Within hybrid DFT (HSE06), In₂AsAl₂P₅ [I4̄m2] is found to have a theoretical band-gap energy of 0.0 eV.